Ti3Nb2Al2C3 (R3m), neutral C vacancy (site 2 of 3), 40-atom cell
functional: r2SCAN
average outward breathing displacement of the defect's nearest neighbours: 0.048 Å
max. displacement of host atoms: 0.073 Å

STeZn2(11-20) (R3m), 6.1 Å thin film
functional: r2SCAN
specific surface energy: 0.33 J/m^2

GeSi2Sn(010) (Fmm2), H-terminated 14.5 Å slab
functional: optB86b-vdW
ionization potential: 4.37 eV

Ca2GeS4 (Fddd)
functional: PBEsol
electron effective mass m*: 0.57 mₑ

1T-PtSe2 (P-3m1), Lu substituting for Pt, 1 in 9
functional: LDA
density of states within about 0.4 eV of the Fermi energy: 0.260 states/eV per atom

TiCo4Al5 (P4/mmm), Ga substituting for Co (site 2 of 2), 1 in 16
functional: r2SCAN
density of states within about 0.4 eV of the Fermi energy: 0.534 states/eV per atom

CuO6Ta2(100) (P-1), 7.3 Å thin film
functional: r2SCAN+rVV10
remark: not the ground state
magnetization M: 0.11 μB/atom

mitrofanovite Pt3Te4, Pd_Pt defect (next to 6 Te), x_Pd = 8.33%
functional: r2SCAN+D3(BJ)
unit-cell edge length a: 3.993 Å
lattice parameter c: 35.79 Å
⟨d⟩ from the doped site to its 6 NNs: 2.694 Å
relative change in volume per atom: -0.047 %

P3Rh4Sr (P4/mmm), neutral V_Rh defect, 32 atoms per supercell
functional: HSE06
density of states within about 0.4 eV of the Fermi energy: 0.311 states/eV per atom

Li2Na2O4Zr (C2/m)
functional: mBJ
theoretical width of the largest electronic gap close to E_F: 4.859 eV
theoretical electronic gap between occupied and empty levels: 4.859 eV

Na2NiO2 (Cmc2_1), neutral V_Ni defect, 30 atoms per supercell
functional: BLYP
total magnetization of the cell: 2 Bohr magnetons
maximum spin magnetic moment on a single atom: 0.453 Bohr magnetons

AuF4Sr (I4/mcm), neutral Au_Sr defect, 24-atom host supercell, chemical potentials taken from the elemental phases
functional: HSE06
remark: doubtful: it includes the strain energy of another functional's geometry
E_form: 9.76 eV

graţianite (Bi2MnS4), neutral S_Mn defect (site 1 of 2), 28 atoms per supercell
functional: PBEsol
remark: not the ground state
total magnetization of the cell: 13 Bohr magnetons
maximum spin magnetic moment on a single atom: 3.912 Bohr magnetons

InAu7Ge2 (I4/mmm), (100) surface, 6.5 Å film
functional: PBEsol
density of states within about 0.2 eV of the Fermi energy: 0.428 states/eV per atom

Sc6SiSe3S2 (C2/m), (010) surface, 11.2 Å film
functional: HSEsol
remark: doubtful: it includes the strain energy of another functional's geometry
specific surface energy: 1.10 J/m^2

chalcopyrite CuInS2 (I-42d), Ni_In defect, 1 out of 10
functional: r2SCAN+rVV10
total magnetization of the cell: 2.952 Bohr magnetons
maximum spin magnetic moment on a single atom: 1.332 Bohr magnetons

Ag5Mg4Zr(110) (P4/mmm), 8.9 Å thin film
functional: HSE06
E_vac − E_F: 3.95 eV

Ba2IrO6(110) (Fm-3m), 5.7 Å thin film
functional: v2-sregTM
theoretical band gap: 0.00 eV

PdTa2(001) (P4/nmm), 9.3 Å thin film
functional: r2SCAN
density of states within about 0.2 eV of the Fermi energy: 1.074 states/eV per atom

CuO3Y(010) (Pbcm), 18.2 Å thin film
functional: HSE06
electron affinity χ: 4.43 eV

CaIrO3-type CoF3Na, O_F defect (site 1 of 2), 1 out of 18
functional: r2SCAN+rVV10
remark: doubtful
substitution energy: 1.86 eV

AlCNZr3 (P-3m1), neutral V_Zr defect (next to 3 C), 36-atom host supercell, chemical potentials taken from the elemental phases
functional: HSE06
remark: doubtful: it includes the strain energy of another functional's geometry
E_form: 6.04 eV

CuPd2Sn4 (R-3m)
functional: PET-OMAD-S (machine-learned potential)
single-crystal elastic constant C44: 36.30 GPa
isotropic Poisson ratio (VRH): 0.363
longitudinal wave speed c_L in a polycrystal: 3.834 km/s
polycrystalline transverse sound velocity: 1.779 km/s
Debye characteristic temperature from elastic data: 218.4 K

Ni3InSnS2 (R-3m)
functional: LDA
density of states within about 0.4 eV of the Fermi energy: 0.509 states/eV per atom

Cl2Cs2F4Pt (I4/mmm)
functional: SevenNet-0 (machine-learned potential)
remark: without LO-TO splitting
maximum zone-center phonon frequency (no LO-TO splitting): 487 cm-1

L12 GeNi3
functional: PBEsol
bulk modulus B: 217 GPa

Au2Pd5V(100) (I4/mmm), 5.9 Å thin film
functional: PBEsol
E_vac − E_F: 5.04 eV

BaMg3 (Fm-3m)
functional: LDA
remark: doubtful
mean Fermi speed: 3.089 10⁵ m/s

Ga3PdSc4 (Pmm2), neutral V_Sc defect (next to 3 Ga and 4 Pd), 32 atoms per supercell
functional: r2SCAN-L
density of states within about 0.4 eV of the Fermi energy: 0.768 states/eV per atom

W4Ag (I4/m)
functional: SCAN
density of states within about 0.4 eV of the Fermi energy: 0.735 states/eV per atom

AuPt2Sc3 (P4/mmm), neutral Pt_Au defect, 24 atoms per supercell
functional: r2SCAN+SOC
density of states within about 0.4 eV of the Fermi energy: 0.555 states/eV per atom

CdHg2S3 (Imm2)
functional: Stillinger-Weber (force field)
bulk modulus B: 66 GPa